First-principles data

At the rev-vdW-DF2 level, Ru(cyclo[CCHCHCHCHCH])(chd) adsorbed on Ru(10-15) (chd: 1,3-cyclohexadiene) shows a total net Bader charge summed over the adsorbate atoms of -0.64 e, a ΔΦ<sub>ads</sub> at an area of 1.69 nm² per adsorbate of -0.87 eV and an ω<sub>max</sub> of the adsorbate (harmonic) of 3058 cm^-1.
At the r2SCAN+rVV10 level, MeNH2 adsorbed on Si(100)-(2×1), with one H on each dimer atom (molecular adsorption, coverage 0.85 nm⁻²) shows a q<sub>ads</sub> (Bader, net) of 0.01 e and a vacuum energy level shift on adsorption of -0.43 eV.
According to rev-vdW-DF2, SiI<sub>2</sub>OH adsorbed on the Si-terminated (112) surface of tetragonal MoSi<sub>2</sub> (remark: some starts fell apart, so it may be short-lived) has a total net Bader charge summed over the adsorbate atoms of -0.28 e, a ΔΦ<sub>ads</sub> at an area of 1.24 nm² per adsorbate of -0.01 eV and an ω<sub>max</sub> of the adsorbate (harmonic) of 3406 cm^-1.
According to rev-vdW-DF2, Rh(111) with adsorbed cyclo-C(C)CHCHCHCH has a total net Bader charge summed over the adsorbate atoms of -0.43 e, a ΔΦ<sub>ads</sub> at an area of 1.01 nm² per adsorbate of -0.78 eV and an ω<sub>max</sub> of the adsorbate (harmonic) of 3101 cm^-1.
At the r2SCAN+rVV10 level, TiF<sub>4</sub> on bare TiO<sub>2</sub> anatase (101) (molecular adsorption, coverage 0.86 nm⁻²) shows a q<sub>ads</sub> (Bader, net) of -0.10 e and a vacuum energy level shift on adsorption of 0.65 eV.
According to rev-vdW-DF2, MoO adsorbed on C-precovered Mo(110) with 7.1 C atoms per nm² (supercell area of 1.12 nm²) (remark: the surface itself rearranges; the layer rearranges into a higher form than its reference, and a lower one may exist; the layer has a lower arrangement that the search missed; the search may have missed a lower arrangement of the layer; may include a further rebuilding of the surface) has a total net Bader charge summed over the adsorbate atoms of 0.11 e, an adsorbate-induced work function change of -0.62 eV and an ω<sub>max</sub> of the adsorbate (harmonic) of 535 cm^-1.
At the r2SCAN+rVV10 level, CO/a-Al<sub>2</sub>O<sub>3</sub> with 7.2 surface OH groups per nm² (molecular adsorption, coverage 0.90 nm⁻²) (remark: one small patch, and a learned potential made the glass; the surface is metastable, as it has a lower form) shows a q<sub>ads</sub> (Bader, net) of -0.02 e and a vacuum energy level shift on adsorption of -0.24 eV.
At the r2SCAN+rVV10 level, SiMe3F adsorbed on bare TiN(100) (molecular adsorption, coverage 0.86 nm⁻²) shows a q<sub>ads</sub> (Bader, net) of -0.06 e and a work function shift upon adsorption of -0.66 eV.
At the r2SCAN+rVV10 level, aniline adsorbed on Ir(111), with a quarter layer of O in fcc hollows (2×2) (coverage 0.98 per nm², intact) (remark: a bond of the surface opens) shows a q<sub>ads</sub> (Bader, net) of 0.62 e and a work function shift upon adsorption of -1.64 eV.
According to r2SCAN+rVV10, HO2 adsorbed on α-cristobalite SiO2(101) with 4.9 single silanols per nm² (coverage 0.61 per nm², intact) has a q<sub>ads</sub> (Bader, net) of -0.02 e, a vacuum energy level shift on adsorption of 0.04 eV and a magnitude of the net Hirshfeld spin moment on the adsorbate of 0.98 μB.
According to r2SCAN+rVV10, SiF<sub>4</sub> precursor or reactant on a fluorinated hexagonal wurtzite ZnO(10-10) surface with 11.9 fluorine atoms per nm² (molecular adsorption, coverage 0.75 nm⁻²) (remark: distant slab atoms move, so it may depend on the cell's size; the surface is metastable, as it has a lower form; a bond of the surface opens) has a q<sub>ads</sub> (Bader, net) of -0.03 e and a vacuum energy level shift on adsorption of 0.09 eV.
According to r2SCAN+rVV10, Mo(NtBu)2(NMe2)2 adsorbed on hydroxylated monoclinic HfO2(-111), with 2.3 terminal OH and 2.3 bridging OH per nm² (molecular adsorption, coverage 0.57 nm⁻²) has a q<sub>ads</sub> (Bader, net) of 0.09 e and a vacuum energy level shift on adsorption of -0.71 eV.
According to r2SCAN+rVV10, MoCl5 adsorbed on bare Ge(100), with buckled dimers (p(2×2)) (coverage 0.78 per nm², intact) has a q<sub>ads</sub> (Bader, net) of -1.12 e, a vacuum energy level shift on adsorption of 0.60 eV and a magnitude of the net Hirshfeld spin moment on the adsorbate of 2.91 μB.
At the rev-vdW-DF2 level, CH<sub>3</sub>C(CH)CH<sub>2</sub>* on Al-terminated RuAl(100) shows a total net Bader charge summed over the adsorbate atoms of -1.61 e, a ΔΦ<sub>ads</sub> at an area of 1.07 nm² per adsorbate of 0.14 eV and an ω<sub>max</sub> of the adsorbate (harmonic) of 3010 cm^-1.
At the rev-vdW-DF2 level, Co(CO)(NO) on the Co/Si-terminated (110) surface of CoSi<sub>2</sub> shows a total net Bader charge summed over the adsorbate atoms of -1.71 e, a ΔΦ<sub>ads</sub> at an area of 1.21 nm² per adsorbate of 0.39 eV and an ω<sub>max</sub> of the adsorbate (harmonic) of 2014 cm^-1.
According to r2SCAN+rVV10, OCH<sub>3</sub>(ads) on clean Cu(111) (molecular adsorption, coverage 1.14 nm⁻²) has a q<sub>ads</sub> (Bader, net) of -0.59 e, a work function shift upon adsorption of -0.51 eV and a magnitude of the net Hirshfeld spin moment on the adsorbate of 0.00 μB.